Simulation summary

Calculations on SnInLa₂Ca₂Ge₄ (space group P2/m, No. 10) with MS2 (remark: doubtful: it includes the strain energy of another functional's geometry) yield an energy of mixing from La4InSnGe4 and Ca4InSnGe4 in the P4/m structure of -16.47 meV/atom.